Calculated properties

Task: estimate the r2SCAN + Boltzmann transport with a constant relaxation time result for NiAs-type scandium monotelluride (relaxed using the r2SCAN functional) (remark: this method missed its lab check on Hall coefficients for a constant mean free path; without dispersion, so weakly bound layers or chains may lie too far apart; so anisotropic that a polycrystal's value can lie far from the mean).
Answer: weak-field ordinary Hall coefficient at 295 K with the magnetic field along the a axis -1.51 ×10⁻¹⁰ m³/C, ordinary Hall coefficient R0 in the low-field limit (T = 295 K, H ∥ c, negative for electrons) 8.91 ×10⁻¹⁰ m³/C and orientationally averaged weak-field ordinary Hall coefficient at 295 K 1.97 ×10⁻¹⁰ m³/C

Task: estimate the HSE06 + Boltzmann transport with a constant relaxation time result for hexagonal Pt3Tl2 in #194 (relaxed using the r2SCAN functional) (remark: the same calculation in r2SCAN missed its lab check on Hall coefficients for a constant mean free path; the mean Hall coefficient's sign depends on the scattering that is assumed).
Answer: weak-field ordinary Hall coefficient at 295 K with the magnetic field along the a axis -24.0 ×10⁻¹⁰ m³/C, ordinary Hall coefficient R0 in the low-field limit (T = 295 K, H ∥ c, negative for electrons) 88.6 ×10⁻¹⁰ m³/C and orientationally averaged weak-field ordinary Hall coefficient at 295 K 13.5 ×10⁻¹⁰ m³/C

Q: What does LAK + Boltzmann transport with a constant relaxation time give for HfPdGa in P-62c (r2SCAN structure) (remark: the same calculation in r2SCAN missed its lab check on Hall coefficients for a constant mean free path; so anisotropic that a polycrystal's value can lie far from the mean)?
A: The weak-field ordinary Hall coefficient at 295 K with the magnetic field along the a axis is -12.3 ×10⁻¹⁰ m³/C, the ordinary Hall coefficient R0 in the low-field limit (T = 295 K, H ∥ c, negative for electrons) is -2.68 ×10⁻¹⁰ m³/C and the orientationally averaged weak-field ordinary Hall coefficient at 295 K is -9.08 ×10⁻¹⁰ m³/C.

Q: What does r2SCAN + Boltzmann transport with a constant mean free path give for eta-AuSn4 in Ccce (r2SCAN structure, axes c < a < b) (remark: this method missed its lab check; the bands' parts of the mean Hall coefficient nearly cancel, so unequal scattering could change even its sign)?
A: The weak-field ordinary Hall coefficient at 295 K with the magnetic field along the a axis is 0.824 ×10⁻¹⁰ m³/C, the low-field Hall coefficient R0 for H ∥ b at T = 295 K is -0.619 ×10⁻¹⁰ m³/C, the ordinary Hall coefficient R0 in the low-field limit (T = 295 K, H ∥ c, negative for electrons) is -1.16 ×10⁻¹⁰ m³/C and the orientationally averaged weak-field ordinary Hall coefficient at 295 K is -0.318 ×10⁻¹⁰ m³/C.

Q: What does LAK + Boltzmann transport with a constant relaxation time give for KNb4O6 in P4/mmm (r2SCAN structure) (remark: the same calculation in r2SCAN missed its lab check on Hall coefficients for a constant mean free path)?
A: The weak-field ordinary Hall coefficient at 295 K with the magnetic field along the a axis is 1.03 ×10⁻¹⁰ m³/C, the ordinary Hall coefficient R0 in the low-field limit (T = 295 K, H ∥ c, negative for electrons) is 4.05 ×10⁻¹⁰ m³/C and the orientationally averaged weak-field ordinary Hall coefficient at 295 K is 2.04 ×10⁻¹⁰ m³/C.

Task: estimate the r2SCAN+SOC + Boltzmann transport with a constant relaxation time result for vasilite (Pd16S7) (relaxed using the r2SCAN functional) (remark: the same calculation in r2SCAN missed its lab check on Hall coefficients for a constant mean free path).
Answer: initial slope dρ_H/dB of the ordinary Hall resistivity at 295 K (negative if electron-like) 15.8 ×10⁻¹⁰ m³/C

Task: estimate the LAK + Boltzmann transport with a constant relaxation time result for Cu3Au-type Pt3Sn (relaxed using the r2SCAN functional) (remark: the same calculation in r2SCAN missed its lab check on Hall coefficients for a constant mean free path; the lattice has imaginary phonons at 295 K in one or more functionals; the mean Hall coefficient's sign depends on the scattering that is assumed).
Answer: initial slope dρ_H/dB of the ordinary Hall resistivity at 295 K (negative if electron-like) -6.69 ×10⁻¹⁰ m³/C

Task: estimate the LAK + Boltzmann transport with a constant relaxation time result for B19 IrMo in #51 (r2SCAN-optimized geometry with lattice parameters b < a < c) (remark: the same calculation in r2SCAN missed its lab check on Hall coefficients for a constant mean free path).
Answer: weak-field ordinary Hall coefficient at 295 K with the magnetic field along the a axis 2.16 ×10⁻¹⁰ m³/C, low-field Hall coefficient R0 for H ∥ b at T = 295 K 2.56 ×10⁻¹⁰ m³/C, ordinary Hall coefficient R0 in the low-field limit (T = 295 K, H ∥ c, negative for electrons) 1.28 ×10⁻¹⁰ m³/C and orientationally averaged weak-field ordinary Hall coefficient at 295 K 2.00 ×10⁻¹⁰ m³/C

Q: What does r2SCAN+SOC + Boltzmann transport with a constant relaxation time give for rammelsbergite (NiAs2) in Pnnm (r2SCAN structure, axes c < a < b) (remark: the same calculation in r2SCAN missed its lab check on Hall coefficients for a constant mean free path; the mean Hall coefficient's sign depends on the scattering that is assumed)?
A: The weak-field ordinary Hall coefficient at 295 K with the magnetic field along the a axis is 2.42 ×10⁻¹⁰ m³/C, the low-field Hall coefficient R0 for H ∥ b at T = 295 K is 1.03 ×10⁻¹⁰ m³/C, the ordinary Hall coefficient R0 in the low-field limit (T = 295 K, H ∥ c, negative for electrons) is -3.19 ×10⁻¹⁰ m³/C and the orientationally averaged weak-field ordinary Hall coefficient at 295 K is 0.087 ×10⁻¹⁰ m³/C.

Task: estimate the r2SCAN+SOC + Boltzmann transport with a constant mean free path result for orthorhombic Ge2Li7 in #65 (geometry optimized at the r²SCAN level, axis convention c < a < b) (remark: the same calculation in r2SCAN missed its lab check; so anisotropic that a polycrystal's value can lie far from the mean).
Answer: weak-field ordinary Hall coefficient at 295 K with the magnetic field along the a axis -13.1 ×10⁻¹⁰ m³/C, low-field Hall coefficient R0 for H ∥ b at T = 295 K -10.1 ×10⁻¹⁰ m³/C, ordinary Hall coefficient R0 in the low-field limit (T = 295 K, H ∥ c, negative for electrons) 15.0 ×10⁻¹⁰ m³/C and orientationally averaged weak-field ordinary Hall coefficient at 295 K -2.75 ×10⁻¹⁰ m³/C

Task: estimate the HSE06 + Boltzmann transport with a constant relaxation time result for D019 Ir3W (relaxed using the r2SCAN functional) (remark: the same calculation in r2SCAN missed its lab check on Hall coefficients for a constant mean free path; a component's sign depends on the scattering that is assumed).
Answer: weak-field ordinary Hall coefficient at 295 K with the magnetic field along the a axis 0.208 ×10⁻¹⁰ m³/C, ordinary Hall coefficient R0 in the low-field limit (T = 295 K, H ∥ c, negative for electrons) 4.41 ×10⁻¹⁰ m³/C and orientationally averaged weak-field ordinary Hall coefficient at 295 K 1.61 ×10⁻¹⁰ m³/C

Q: What does LAK + Boltzmann transport with a constant relaxation time give for TaRhTe4 in Pmn21 (r2SCAN structure, axes a < b < c) (remark: the same calculation in r2SCAN missed its lab check on Hall coefficients for a constant mean free path; without dispersion, so weakly bound layers or chains may lie too far apart; its Fermi surface is small, so slight doping could change this greatly; so anisotropic that a polycrystal's value can lie far from the mean)?
A: The weak-field ordinary Hall coefficient at 295 K with the magnetic field along the a axis is 444 ×10⁻¹⁰ m³/C, the low-field Hall coefficient R0 for H ∥ b at T = 295 K is 164 ×10⁻¹⁰ m³/C, the ordinary Hall coefficient R0 in the low-field limit (T = 295 K, H ∥ c, negative for electrons) is -61.0 ×10⁻¹⁰ m³/C and the orientationally averaged weak-field ordinary Hall coefficient at 295 K is 182 ×10⁻¹⁰ m³/C.

Q: What does LAK + Boltzmann transport with a constant mean free path give for orthorhombic Ba2Cu3P4 in #72 (geometry optimized at the r²SCAN level, axis convention c < a < b) (remark: the same calculation in r2SCAN missed its lab check)?
A: The weak-field ordinary Hall coefficient at 295 K with the magnetic field along the a axis is 8.74 ×10⁻¹⁰ m³/C, the low-field Hall coefficient R0 for H ∥ b at T = 295 K is 9.97 ×10⁻¹⁰ m³/C, the ordinary Hall coefficient R0 in the low-field limit (T = 295 K, H ∥ c, negative for electrons) is 11.4 ×10⁻¹⁰ m³/C and the orientationally averaged weak-field ordinary Hall coefficient at 295 K is 10.0 ×10⁻¹⁰ m³/C.

Task: estimate the RPBE + Boltzmann transport with electron-phonon scattering result for B2 LaMg (remark: the same calculation in r2SCAN missed its lab check on Hall coefficients for a constant mean free path).
Answer: initial slope dρ_H/dB of the ordinary Hall resistivity at 295 K (negative if electron-like) -1.79 ×10⁻¹⁰ m³/C and Hall mobility limited by electron-phonon scattering at T = 295 K 3.5 cm2/V·s

Q: What does r2SCAN+SOC + Boltzmann transport with a constant mean free path give for Hf3Si2 in P4/mbm (r2SCAN structure) (remark: the same calculation in r2SCAN missed its lab check; a component's sign depends on the scattering that is assumed)?
A: The weak-field ordinary Hall coefficient at 295 K with the magnetic field along the a axis is 0.974 ×10⁻¹⁰ m³/C, the ordinary Hall coefficient R0 in the low-field limit (T = 295 K, H ∥ c, negative for electrons) is 1.64 ×10⁻¹⁰ m³/C and the orientationally averaged weak-field ordinary Hall coefficient at 295 K is 1.20 ×10⁻¹⁰ m³/C.

Q: What does r2SCAN + Boltzmann transport with electron-phonon scattering give for TaPt2 in Cmcm (axes c < b < a) (remark: this method missed its lab check on Hall coefficients for a constant mean free path)?
A: The weak-field ordinary Hall coefficient at 295 K with the magnetic field along the a axis is 3.00 ×10⁻¹⁰ m³/C, the low-field Hall coefficient R0 for H ∥ b at T = 295 K is 2.60 ×10⁻¹⁰ m³/C, the ordinary Hall coefficient R0 in the low-field limit (T = 295 K, H ∥ c, negative for electrons) is 3.77 ×10⁻¹⁰ m³/C, the orientationally averaged weak-field ordinary Hall coefficient at 295 K is 3.12 ×10⁻¹⁰ m³/C and the μ_Hall (295 K, e-ph scattering only, from direction-averaged quantities) is 14 cm2/V·s.